Simulation summary

Zr2VN3 (I4/mmm, #139)
functional: PBEsol
net moment: 0.21 μB per atom

ordered W0.5Mo0.5O3 (P4/nmm, #129)
functional: HSE06@PBE
theoretical smallest direct gap: 1.796 eV

Cd4Hg4S7Se (Pm)
functional: HSE06
theoretical smallest direct gap: 1.105 eV

hexagonal close-packed nickel, under uniaxial strain of +1.6% in the [1-100] direction, other dimensions fixed
functional: PBEsol
lowest optical phonon at the zone centre (negative if imaginary): 140.2 cm⁻¹

ordered Pt2Si0.5Ge0.5 (P-6m2, #187)
functional: PBEsol
energy of formation: -0.36 eV per atom

TiInF4 (P-43m, #215)
functional: PBE
theoretical band gap: 0.00 eV

tantalum disulphide (R-3m, #166)
functional: PBE+D3(BJ)
resistivity times mean free path, ρλ (in the basal plane): 9.461 10⁻¹⁶ Ω m²
resistivity times mean free path, ρλ (along c): 91.61 10⁻¹⁶ Ω m²

AlGaIn2O6 (Cm, #8), -2.4% equibiaxial strain in (100)
functional: mBJ
remark: doubtful
hole mass (harmonic mean over directions): 1.895 m_e